Calculated properties

Crystal  Symmetry  Theory  Absorption cross section per unit volume of a small sphere in water from 400 to 700 nm [μm²/μm³]  Absorption cross section per unit volume of a small sphere in water from 700 to 1350 nm [μm²/μm³]
PbSn2As2  R-3m  r2SCAN+rVV10  6.9  2.0
BaTa$_4$O$_6$  P4/mmm  DFT-r2SCAN  17  6.0
ordered Sr$_{0.25}$Ca$_{0.75}$Ag$_2$  R3m  DFT-r2SCAN  59  2.2
SrBi(CO$_3$)$_2$  C2/c  DFT-r2SCAN  20  3.8
HfTiSn  P$\bar{6}$2m  DFT-r2SCAN  15  4.5
YbCoIn$_5$  P4/mmm  DFT-r2SCAN  11  3.3
VMnFe$_4$Si$_2$  R$\bar{3}$m  DFT-r2SCAN  6.3  2.2
IrPdZnIn  F$\bar{4}$3m  DFT-r2SCAN  24  6.5
ordered Mn$_3$Ge$_{0.5}$Si$_{0.5}$  P4/mmm  DFT-r2SCAN  14  4.4
MgAu$_3$Al$_2$  P4/mmm  DFT-r2SCAN  8.0  1.9
La5AsS5  C2/m  r2SCAN+rVV10  6.8  21
La$_5$CuGa$_4$  P4/mmm  DFT-r2SCAN  17  4.0
MgPtIn  P-62m  DFT-r2SCAN  24  3.1
Sr$_3$ZnAl$_3$  C2/m  DFT-r2SCAN  22  6.6
NbVW  Imma  DFT-r2SCAN  8.9  2.8
Ba3CaMg8  R3m  DFT-r2SCAN  30  4.3
Y$_3$Mg$_4$Au$_4$  Immm  DFT-r2SCAN  26  4.8
CaPd$_4$SnP$_2$  P4/mmm  DFT-r2SCAN  23  7.2
Fe$_2$Ni$_5$Cu  I4/mmm  DFT-r2SCAN  12  4.2
YNiBC  P4/nmm  DFT-r2SCAN  17  5.8
Y2RhIr  Fm-3m  DFT-r2SCAN  25  4.7
Fe2GaSi  Pm-3m  DFT-r2SCAN  14  8.1
AgPd$_2$Te$_2$  C2/m  DFT-r2SCAN  30  5.7
Au$_7$Sn$_3$  C2/m  DFT-r2SCAN  14  2.6